the fourth transition state in the aqueous cleavage of the Ge-O bond of Ge(OH)2F-OSiH3 (a cluster model of SiGe's oxide) by HF (3 further explicit waters, etchant at 1 mol/L, associative path; at this point: H transfer) was studied in ωB97M-V/SMD//B3LYP-D4, where its Ge-O Wiberg bond order (bond to the leaving group) equals 0.46, its intrinsic atomic orbital charge on the central Ge equals 1.77 e and its intrinsic atomic orbital charge on the leaving O equals -0.89 e.
the second intermediate in the aqueous cleavage of the Ge-O bond of Ge(OH)2F-OSiH3 (a cluster model of SiGe's oxide) by HF with H3O⁺ (3 further explicit waters, etchant at 1 mol/L, its parts already together, associative path; at this point: adduct) was studied in ωB97M-V/SMD//B3LYP-D4, where its Ge-O Wiberg bond order (bond to the leaving group) equals 0.74, its intrinsic atomic orbital charge on the central Ge equals 1.85 e and its intrinsic atomic orbital charge on the leaving O equals -0.98 e.
the second transition state for Ge–O bond cleavage in Ge(OH)3-OGe(OH)3 (GeO2 cluster model) by HBr in aqueous solution (3 further explicit waters, etchant at 1 mol/L, its parts already together, associative path; at this point: H transfer) was studied in ωB97M-V/SMD//B3LYP-D4, where its Ge-O Wiberg bond order (bond to the leaving group) equals 0.49, its intrinsic atomic orbital charge on the central Ge equals 1.59 e and its intrinsic atomic orbital charge on the leaving O equals -0.84 e.
the first transition state in GeO2 hydrolysis in liquid water, modeled as Ge-O bond breaking in the GeCl2(OH)-OGeH3 cluster (3 further explicit waters, in pure water, associative path; at this point: Ge-O forms) was studied in ωB97M-V/SMD//B3LYP-D4, where its Ge-O Wiberg bond order (bond to the leaving group) equals 0.80, its intrinsic atomic orbital charge on the central Ge equals 1.42 e, its intrinsic atomic orbital charge on the leaving O equals -0.90 e and its Ge-O Wiberg bond order (forming bond) equals 0.14.
Within ωB97M-V/SMD//B3LYP-D4, the first transition state in the aqueous cleavage of the Ge-O bond of Ge(OH)2F-OGe(OH)3 (a cluster model of GeO2) by HF (3 further explicit waters, etchant at 1 mol/L, associative path; at this point: Ge-F forms and H transfer) is found to have a Ge-O Wiberg bond order (bond to the leaving group) of 0.77, an intrinsic atomic orbital charge on the central Ge of 1.83 e, an intrinsic atomic orbital charge on the leaving O of -0.93 e and a Ge-F Wiberg bond order (forming bond) of 0.12.
the third intermediate in the aqueous cleavage of the Ge-O bond of Ge(OH)3-OGe(OH)3 (a cluster model of GeO2) by H2SO4 (3 further explicit waters, etchant at 1 mol/L, its parts already together, associative path; at this point: adduct) was studied in ωB97M-V/SMD//B3LYP-D4, where its Ge-O Wiberg bond order (bond to the leaving group) equals 0.39, its intrinsic atomic orbital charge on the central Ge equals 1.73 e and its intrinsic atomic orbital charge on the leaving O equals -0.80 e.
Within ωB97M-V/SMD//B3LYP-D4, the fourth transition state in the aqueous cleavage of the Ge-O bond of Ge(OH)3-OGeH3 (a cluster model of GeO2) by H2O2 (keeping its O-O bond) (3 further explicit waters, etchant at 1 mol/L, associative path; at this point: Ge-O breaks) is found to have a Ge-O Wiberg bond order (bond to the leaving group) of 0.17, an intrinsic atomic orbital charge on the central Ge of 1.74 e and an intrinsic atomic orbital charge on the leaving O of -0.81 e.
the TS3 structure on the Ge–O cleavage pathway of Ge(OH)2F-OGe(OH)3 (a molecular model of GeO2) reacting with H3PO4 in water (3 further explicit waters, etchant at 1 mol/L, associative path; at this point: Ge-O breaks) was studied in ωB97M-V/SMD//B3LYP-D4, where its Ge-O Wiberg bond order (bond to the leaving group) equals 0.07, its intrinsic atomic orbital charge on the central Ge equals 1.84 e and its intrinsic atomic orbital charge on the leaving O equals -0.86 e.
the first intermediate in the aqueous cleavage of the Ge-O bond of Ge(OH)3-OSiH3 (a cluster model of SiGe's oxide) by acetic acid (3 further explicit waters, etchant at 1 mol/L, associative path; at this point: adduct) was studied in ωB97M-V/SMD//B3LYP-D4, where its Ge-O Wiberg bond order (bond to the leaving group) equals 0.70, its intrinsic atomic orbital charge on the central Ge equals 1.73 e and its intrinsic atomic orbital charge on the leaving O equals -0.98 e.
the first intermediate in the aqueous cleavage of the Ge-O bond of GeCl2(OH)-OGeH3 (a cluster model of GeO2) by HF with H3O⁺ (3 further explicit waters, etchant at 1 mol/L, its parts already together, associative path; at this point: adduct) was studied in ωB97M-V/SMD//B3LYP-D4, where its Ge-O Wiberg bond order (bond to the leaving group) equals 0.72, its intrinsic atomic orbital charge on the central Ge equals 1.49 e, its intrinsic atomic orbital charge on the leaving O equals -0.88 e and its Ge-F Wiberg bond order (new bond) equals 0.47.
Within ωB97M-V/SMD//B3LYP-D4, GeCl3-OGeH3(aq) (starting structure, before any attack on the bond at the dash) is found to have a Ge-O Wiberg bond order (bond to the leaving group) of 0.86, an intrinsic atomic orbital charge on the central Ge of 1.26 e, an intrinsic atomic orbital charge on the leaving O of -0.91 e, a HOMO energy of -11.181 eV and a LUMO energy (may be a diffuse state) of -0.117 eV.
Within ωB97M-V/SMD//B3LYP-D4, the third transition state in the aqueous cleavage of the Ge-O bond of Ge(OH)F2-OGe(OH)3 (a cluster model of GeO2) by F⁻ (3 further explicit waters, etchant at 1 mol/L, associative path; at this point: 3 H transfers) is found to have a Ge-O Wiberg bond order (bond to the leaving group) of 0.51, an intrinsic atomic orbital charge on the central Ge of 1.77 e and an intrinsic atomic orbital charge on the leaving O of -0.92 e.
Within ωB97M-V/SMD//B3LYP-D4, the second intermediate in the aqueous cleavage of the Ge-O bond of Ge(OH)3-OSiH3 (a cluster model of SiGe's oxide) by two HF (3 further explicit waters, etchant at 1 mol/L, its parts already together, associative path; at this point: adduct) is found to have a Ge-O Wiberg bond order (bond to the leaving group) of 0.71, an intrinsic atomic orbital charge on the central Ge of 1.78 e, an intrinsic atomic orbital charge on the leaving O of -0.99 e and a Ge-F Wiberg bond order (new bond) of 0.50.
Within ωB97M-V/SMD//B3LYP-D4, the first transition state in GeO2 hydrolysis in liquid water, modeled as Ge-O bond breaking in the Ge(OH)2F-OGe(OH)3 cluster (3 further explicit waters, in pure water, associative path; at this point: Ge-O forms) is found to have a Ge-O Wiberg bond order (bond to the leaving group) of 0.76, an intrinsic atomic orbital charge on the central Ge of 1.83 e, an intrinsic atomic orbital charge on the leaving O of -0.93 e and a Ge-O Wiberg bond order (forming bond) of 0.09.
the third transition state in the aqueous cleavage of the Ge-O bond of Ge(OH)3-OSi(OH)3 (a cluster model of SiGe's oxide) by water (3 further explicit waters, in pure water, associative path; at this point: H transfer) was studied in ωB97M-V/SMD//B3LYP-D4, where its Ge-O Wiberg bond order (bond to the leaving group) equals 0.40, its intrinsic atomic orbital charge on the central Ge equals 1.73 e and its intrinsic atomic orbital charge on the leaving O equals -0.92 e.
the first transition state in the aqueous cleavage of the Ge-O bond of Ge(OH)3-OSiH3 (a cluster model of SiGe's oxide) by NH3 (3 further explicit waters, etchant at 1 mol/L, associative path; at this point: Ge-N forms) was studied in ωB97M-V/SMD//B3LYP-D4, where its Ge-O Wiberg bond order (bond to the leaving group) equals 0.65, its intrinsic atomic orbital charge on the central Ge equals 1.75 e, its intrinsic atomic orbital charge on the leaving O equals -0.97 e and its Ge-N Wiberg bond order (forming bond) equals 0.11.
Within ωB97M-V/SMD//B3LYP-D4, the second intermediate in the aqueous cleavage of the Ge-O bond of Ge(OH)2F-OGe(OH)3 (a cluster model of GeO2) by HF2⁻ (3 further explicit waters, etchant at 1 mol/L, associative path; at this point: adduct) is found to have a Ge-O Wiberg bond order (bond to the leaving group) of 0.52, an intrinsic atomic orbital charge on the central Ge of 1.78 e and an intrinsic atomic orbital charge on the leaving O of -0.94 e.
the fourth intermediate in the aqueous cleavage of the Ge-O bond of Ge(OH)2F-OSiH3 (a cluster model of SiGe's oxide) by HF with H3O⁺ (3 further explicit waters, etchant at 1 mol/L, its parts already together, associative path; at this point: adduct) was studied in ωB97M-V/SMD//B3LYP-D4, where its Ge-O Wiberg bond order (bond to the leaving group) equals 0.46, its intrinsic atomic orbital charge on the central Ge equals 1.80 e and its intrinsic atomic orbital charge on the leaving O equals -0.83 e.
the intermediate in the aqueous cleavage of the Ge-O bond of GeH(GeH3)2-OH (a cluster model of germanium) by HF (3 further explicit waters, etchant at 1 mol/L, associative path; at this point: adduct) was studied in ωB97M-V/SMD//B3LYP-D4, where its Ge-O Wiberg bond order (bond to the leaving group) equals 0.17, its intrinsic atomic orbital charge on the central Ge equals 0.58 e, its intrinsic atomic orbital charge on the leaving O equals -0.76 e and its Ge-F Wiberg bond order (new bond) equals 0.47.
Within ωB97M-V/SMD//B3LYP-D4, the third intermediate in the aqueous cleavage of the Ge-O bond of Ge(OH)2F-OSiH3 (a cluster model of SiGe's oxide) by F⁻ (3 further explicit waters, etchant at 1 mol/L, associative path; at this point: adduct) is found to have a Ge-O Wiberg bond order (bond to the leaving group) of 0.28, an intrinsic atomic orbital charge on the central Ge of 1.75 e and an intrinsic atomic orbital charge on the leaving O of -0.85 e.
the third transition state in the aqueous cleavage of the Ge-O bond of GeCl3-OGeH3 (a cluster model of GeO2) by water (3 further explicit waters, in pure water, associative path; at this point: H transfer) was studied in ωB97M-V/SMD//B3LYP-D4, where its Ge-O Wiberg bond order (bond to the leaving group) equals 0.53, its intrinsic atomic orbital charge on the central Ge equals 1.28 e and its intrinsic atomic orbital charge on the leaving O equals -0.84 e.
Within ωB97M-V/SMD//B3LYP-D4, the first intermediate in the cleavage of the Ge–O bond of the GeO2 cluster model Ge(OH)3-OGe(OH)3 by NH3 in aqueous solution (3 further explicit waters, etchant at 1 mol/L, associative path; at this point: adduct) is found to have a Ge-O Wiberg bond order (bond to the leaving group) of 0.57, an intrinsic atomic orbital charge on the central Ge of 1.70 e, an intrinsic atomic orbital charge on the leaving O of -0.94 e and a Ge-N Wiberg bond order (new bond) of 0.44.
the second transition state in the aqueous cleavage of the Ge-O bond of Ge(OH)3-OSiH3 (a cluster model of SiGe's oxide) by HF (3 further explicit waters, etchant at 1 mol/L, associative path; at this point: H transfer) was studied in ωB97M-V/SMD//B3LYP-D4, where its Ge-O Wiberg bond order (bond to the leaving group) equals 0.45, its intrinsic atomic orbital charge on the central Ge equals 1.77 e and its intrinsic atomic orbital charge on the leaving O equals -0.89 e.
Within ωB97M-V/SMD//B3LYP-D4, the fifth intermediate in the aqueous cleavage of the Ge-O bond of Ge(OH)2F-OGe(OH)3 (a cluster model of GeO2) by HF (3 further explicit waters, etchant at 1 mol/L, associative path; at this point: adduct) is found to have a Ge-O Wiberg bond order (bond to the leaving group) of 0.36, an intrinsic atomic orbital charge on the central Ge of 1.78 e and an intrinsic atomic orbital charge on the leaving O of -0.79 e.
the second transition state in the aqueous cleavage of the Ge-O bond of Ge(OH)3-OH by H3PO4 (3 further explicit waters, etchant at 1 mol/L, associative path; at this point: Ge-O breaks) was studied in ωB97M-V/SMD//B3LYP-D4, where its Ge-O Wiberg bond order (bond to the leaving group) equals 0.11, its intrinsic atomic orbital charge on the central Ge equals 1.79 e and its intrinsic atomic orbital charge on the leaving O equals -0.77 e.
the first intermediate in Ge–O bond rupture by aqueous HF2⁻ attack on a GeCl(OH)2–OGeH3 cluster representing GeO2 (3 further explicit waters, etchant at 1 mol/L, associative path; at this point: adduct) was studied in ωB97M-V/SMD//B3LYP-D4, where its Ge-O Wiberg bond order (bond to the leaving group) equals 0.73, its intrinsic atomic orbital charge on the central Ge equals 1.66 e, its intrinsic atomic orbital charge on the leaving O equals -0.91 e and its Ge-F Wiberg bond order (new bond) equals 0.48.
Within ωB97M-V/SMD//B3LYP-D4, the first intermediate in the aqueous cleavage of the Ge-O bond of Ge(OH)2F-OGe(OH)3 (a cluster model of GeO2) by acid hydrolysis with H3O⁺ (3 further explicit waters, etchant at 1 mol/L, associative path; at this point: adduct) is found to have a Ge-O Wiberg bond order (bond to the leaving group) of 0.71, an intrinsic atomic orbital charge on the central Ge of 1.80 e and an intrinsic atomic orbital charge on the leaving O of -0.93 e.
the second transition state for Ge–O bond cleavage in GeCl2(OH)-OGeH3 (GeO2 cluster model) by HCl in aqueous solution (3 further explicit waters, etchant at 1 mol/L, its parts already together, associative path; at this point: H transfer) was studied in ωB97M-V/SMD//B3LYP-D4, where its Ge-O Wiberg bond order (bond to the leaving group) equals 0.53, its intrinsic atomic orbital charge on the central Ge equals 1.28 e and its intrinsic atomic orbital charge on the leaving O equals -0.83 e.
the intermediate in the aqueous cleavage of the Ge-O bond of GeH(GeH3)2-OH (a cluster model of germanium) by HF with H3O⁺ (3 further explicit waters, etchant at 1 mol/L, its parts already together, associative path; at this point: adduct) was studied in ωB97M-V/SMD//B3LYP-D4, where its Ge-O Wiberg bond order (bond to the leaving group) equals 0.16, its intrinsic atomic orbital charge on the central Ge equals 0.58 e, its intrinsic atomic orbital charge on the leaving O equals -0.76 e and its Ge-F Wiberg bond order (new bond) equals 0.46.
Within ωB97M-V/SMD//B3LYP-D4, the fourth transition state in the aqueous cleavage of the Ge-O bond of GeCl(OH)2-OGeH3 (a cluster model of GeO2) by water (3 further explicit waters, in pure water, associative path; at this point: Ge-O breaks) is found to have a Ge-O Wiberg bond order (bond to the leaving group) of 0.12, an intrinsic atomic orbital charge on the central Ge of 1.60 e and an intrinsic atomic orbital charge on the leaving O of -0.84 e.
the third intermediate in the aqueous cleavage of the Ge-O bond of GeF3-OSiH3 (a cluster model of SiGe's oxide) by H3PO4 (3 further explicit waters, etchant at 1 mol/L, associative path; at this point: adduct) was studied in ωB97M-V/SMD//B3LYP-D4, where its Ge-O Wiberg bond order (bond to the leaving group) equals 0.44, its intrinsic atomic orbital charge on the central Ge equals 1.84 e and its intrinsic atomic orbital charge on the leaving O equals -0.84 e.
Within ωB97M-V/SMD//B3LYP-D4, the first transition state in the aqueous cleavage of the Ge-O bond of Ge(OGeH3)(OH)2-OGeH3 (a cluster model of GeO2) by H2O2 (keeping its O-O bond) (3 further explicit waters, etchant at 1 mol/L, associative path; at this point: Ge-O forms and 3 H transfers) is found to have a Ge-O Wiberg bond order (bond to the leaving group) of 0.70, an intrinsic atomic orbital charge on the central Ge of 1.69 e, an intrinsic atomic orbital charge on the leaving O of -0.91 e and a Ge-O Wiberg bond order (forming bond) of 0.47.